Calculated properties

When the gas-phase ligand-exchange reaction Rh(hfac)(CO)2 + AlH(CH3)2 → RhH(CO)2 + Al(hfac)(CH3)2 (hfac: hexafluoroacetylacetonate) is calculated with PW6B95-D3(BJ)//ωB97X-D3(BJ) (remark: not checked against measurements), the molar reaction enthalpy ΔrH at T = 298 K is -93.6 kJ/mol.

When an O atom (bonded to 4 In; 2.76 Å from the defect) at two interstitial H from a split H2 (charge 0; as one H on metal and a hydroxyl; the metals nearest to either H are In at 1.8 Å, In at 2.6 Å, In at 2.6 Å, In at 2.6 Å and In at 2.7 Å) in amorphous indium gallium zinc oxide with an atomic ratio of In:Ga:Zn = 4:1:1 is calculated with r²SCAN (remark: such values missed their lab check; a learned potential made the glass; the sign means little, as η is near 1), the ¹⁷O quadrupolar coupling constant C_Q is -3.61 MHz and the quadrupolar asymmetry parameter ηQ is 0.98.

We ran HSE06 on interstitial hydrogen close to the interface between HfO2 and GaN(0001) (2.5 Å into GaN, measured from its Ga-face (0001) junction with HfO2 (interface 1), N coordination 1 at defect charge +1, Ga coordination 3 at defect charge -1) (remark: one site in one model; one charge is only metastable; this method missed its lab check) and found that its (+1/0) charge transition level above the VBM of GaN is 3.79 eV, its (+1/0) charge transition level below the CBM of GaN is -0.58 eV, its (+1/0) charge transition level above the VBM of amorphous HfO2 is 4.87 eV and its conduction band minimum of amorphous HfO2 minus the (+1/0) charge transition level is 0.68 eV.

We ran r²SCAN on r²SCAN+rVV10 geometries on intact adsorbed Hf(NEtMe)4 on clean AlN(10-10) (areal coverage of 0.59 per square nanometer) (remark: partly dissociated, with a bond stretched by over 18%; at best metastable, as a reacted form is lower) and found that its adsorbate-induced vacuum level shift relative to the adsorbate-free surface is -0.93 eV.

We ran r²SCAN on a Ga atom (bonded to 4 O and 1 H; to 4 O without the defect; 1.89 Å from the defect) at an O vacancy holding one H (charge +1; as H on metal; the missing O was bonded to 3 Ga; nearest metals Ga at 1.9 Å, Ga at 1.9 Å, Ga at 2.6 Å, In at 3.2 Å and Ga at 3.3 Å) in amorphous indium gallium oxide with an atomic In:Ga ratio of 1:2 (remark: such values missed their lab check; a learned potential made the glass) and found that its ⁷¹Ga quadrupole coupling C_Q (eQV_zz/h) is 30.0 MHz and its quadrupolar asymmetry parameter ηQ is 0.16.

We ran PBEsol ΔSCF on r²SCAN+rVV10 geometries on a Cl atom (bonded to 2 Hf of the surface) of reacted TaCl5 (split into Cl4Ta (on Hf and O) and Cl (on Hf)) on clean monoclinic HfO2(001) surface (areal coverage of 0.95 per square nanometer) (remark: its lab check passed, but had no case like this; the surface is metastable, as it has a lower form; other products may be lower) and found that its Cl 2p3/2 core ionization energy (relative to the vacuum level of the surface with no adsorbate, calibrated using one experimental peak) is 204.35 eV.

When gaseous Sb(SiH3)3 (name: tris(silyl)antimony) is calculated with G0W0@ωB97X-D3(BJ)//ωB97X-D3(BJ) (remark: not checked against measurements), the EB of occupied level 2 (numbered from the HOMO, degenerate levels grouped) is 9.9 eV, the EB of occupied level 3 (numbered from the HOMO, degenerate levels grouped) is 12.4 eV, the EB of occupied level 4 (numbered from the HOMO, degenerate levels grouped) is 12.9 eV, the EB of occupied level 5 (numbered from the HOMO, degenerate levels grouped) is 13.2 eV, the EB of occupied level 6 (numbered from the HOMO, degenerate levels grouped) is 15.9 eV and the EB of occupied level 7 (numbered from the HOMO, degenerate levels grouped) is 17.8 eV.

When the cleavage of the Si–N bond of the silicon nitride cluster model SiF3-NHSi(NH2)3 by HF in aqueous solution (explicit solvation by 3 further H2O, 1 mol dm⁻³ etchant, by an associative mechanism) is calculated with LC-ωPBE-D3(BJ)/SMD//B3LYP-D4 (remark: this method missed its lab check; the change with temperature is unreliable; another path, with a much lower barrier, may be taken instead; ωB97M-V's Si-N barriers are far below those from measured etch rates), the log10 of the Eyring rate constant per bond (s⁻¹) at 80 °C and 1 M etchant is 6.0.

When the ligand transfer F* + Ga(CH3)3 → CH3* + GaF(CH3)2, which hands CH3 to a top In atom (originally bonded to 6 F) on InF3 (01-12) (1.17 nm² slab cell) is calculated with RPBE//r²SCAN+rVV10 (remark: r2SCAN+rVV10 missed its lab check on barriers; a higher saddle may lie on the way; a ligand has nearly transferred in the adsorbed state; a more strongly bound state lies off this path; the barrier may be largely the molecule's release from another site; the saddle may be that of another motion), the effective activation energy Ea,eff (largest uphill climb from any state to a later one, desorption included) is 0.71 eV.

When a gain peak (mostly the O-H stretch of hydrogen-bonded OH bonded to Si) in the infrared difference spectrum (after less before, reacting groups only, field normal to the surface, 20 cm-1 line width) of the step O-HfCl3* + O → O-HfOCl2* + Cl (earlier: HfCl4 binds at O-H and loses Cl as HCl) on hydroxylated (101) face of α-cristobalite SiO2 with 4.9 OH nm⁻² present as single silanols (1.6 nm² per periodic cell) is calculated with r²SCAN+rVV10 (remark: such values missed their lab check in r2SCAN+rVV10; the product may have lower forms), the harmonic vibrational wavenumber ν̃ is 3373 cm-1.

We ran HSE06 on a N–Al defect pair (N_O–Al_Ge) in hexagonal germanium(IV) oxide (charge +1, spin 1/2, about C1 symmetry, nucleus: Ge with 4 O at 1.72 to 1.88 Å, 2.92 Å from the atom with the most spin) (remark: the isotropic part lacks core polarization) and found that its germanium-73 hyperfine tensor eigenvalue closest to zero is 4.30 MHz, its intermediate-magnitude principal value of the ⁷³Ge hyperfine tensor is 4.81 MHz and its ⁷³Ge principal hyperfine coupling constant (largest in magnitude) is 5.29 MHz.

We ran PBEsol ΔSCF on r²SCAN geometries on a vacancy–N defect pair (V_P–N_P) in zinc-blende indium monophosphide (F-43m) (charge +3, atom: N with 4 In at 2.16 to 2.29 Å, part of the defect) (remark: such values missed their lab check; one k-point can split like atoms by about 0.3 eV) and found that its N 1s binding energy minus that of nitrogen substituting for phosphorus in charge state 0 is 0.73 eV.

When a Si dangling bond (backed by two Si and one Ge, a centre of the Pb family) with B in place of the Si near the interface of SiO2 on Si0.75Ge0.25(001) strained to Si (0.9 Å into the Si0.75Ge0.25 from interface 1) is calculated with TASK (remark: one site in one model; the same calculation in HSE06 missed its lab check), the (0/-1) charge transition level above the VBM of Si0.75Ge0.25 is 0.69 eV.

We ran HSE06 on oxygen interstitial near the heterointerface of an amorphous HfO2 film on amorphous Al2O3 (at a depth of 1.7 Å in amorphous Al2O3 from interface 1, bonded to 2 Al + 1 Hf for q = +2 and to 3 Al for q = -2) (remark: one site in one model; a metastable level; its depth differs with its charge; this method missed its lab check) and found that its (0/-1) charge transition level above the VBM of amorphous HfO2 is 2.52 eV, its conduction band minimum of amorphous HfO2 minus the (0/-1) charge transition level is 3.03 eV, its (0/-1) charge transition level above the VBM of amorphous Al2O3 is 2.61 eV and its conduction band minimum of amorphous Al2O3 minus the (0/-1) charge transition level is 2.83 eV.

When a Si atom (bonded to 3 O at 1.62 to 1.63 Å and 1 Si at 2.44 Å; 1.2 Å from the defect's centre; 5.6 Å into the amorphous SiO2 from the interface) at an O vacancy (charge 0; 4.8 Å into the amorphous SiO2 from the interface) in a stack of amorphous Al2O3 on amorphous SiO2 is calculated with HSE06 (remark: one small model of the interface), the IAO-derived net atomic charge q(Si) in the ground state is 1.44 e.

We ran LAK on r²SCAN geometries on InAlP2 (P-4m2) with a substitutional Si concentration of 6.8×10²⁰/cm³ (6.25% of Al lattice sites) (atomically ordered alloy, neutral dopants on a regular lattice, r2SCAN cell of the dopant-free crystal, SOC off) (remark: not checked against measurements) and found that its ratio of doped to pristine band group velocity at the Fermi level, with supercell folding corrected for is 0.85, its Bloch character of the unfolded band at the Fermi energy is 72 %, its site-projected band weight on Si (Fermi surface) is 9.2 % and its replaced-atom character of the undoped band at the Fermi surface is 1.4 %.